Simulation summary

a free-standing (011) film of 4 cation layers cut from polar orthorhombic (Pca21) ZrO2, polar axis c, 1×2 cell, with 1 × (O²⁻ added on the positive face and O²⁻ taken off on the negative face) per 76 Å² cell, faces named by its polarization as cut
functional: LDA on r2SCAN+rVV10 geometries
remark: not checked against measurements; the film left that phase as it relaxed, and what it became depends on the search
surface excess energy per unit area relative to the parent crystal, averaged over both sides: 1.530 J/m2
relative energy with the bulk monoclinic (P21/c) phase set to zero: 943.5 meV per cation
vacuum level offset ΔE_vac (positive polar face minus negative polar face): 0.66 eV

vacuum-separated Hf0.5Zr0.5O2 (001) slab containing 6 cation planes and constructed from the tetragonal structure (space group P42/nmc), Miller indices referred to a 3.6 × 3.6 × 5.2 Å cell, alternating Hf and Zr planes, 1 O each replaced by 2 F per surface per 26 Å² cell
functional: LDA on r2SCAN+rVV10 geometries
remark: not checked against measurements; the film left that phase as it relaxed, and what it became depends on the search
slab excess energy over the bulk crystal and isolated HF and H2O at 0 K, divided by the combined area of both faces: -0.242 J/m2
excess energy over the bulk monoclinic (P21/c) polymorph and free HF and H2O molecules at 0 K: 19.9 meV per cation
total-energy change per oxygen atom of the bare film replaced by 2 F, with uptake of HF and release of H2O (exothermic if negative): -3.114 eV
absolute vacuum-level difference between the two surfaces: 0.00 eV

free-standing (101) slab of polar orthorhombic (Pca21) HfO2 with 8 cation layers, polarization along c, HF adsorbed on both sides, 1 per side per 36 Å² surface cell
functional: r2SCAN on r2SCAN+rVV10 geometries
remark: not checked against measurements; includes the effect of the field from its faces' net charge
surface excess energy per unit area relative to the parent crystal and gaseous HF at 0 K, averaged over both sides: 0.767 J/m2
ΔE vs. bulk m-phase (P21/c) and free HF at 0 K: 279.5 meV per cation
total-energy change on adsorption per HF added to the pristine slab (negative if stabilizing): -3.024 eV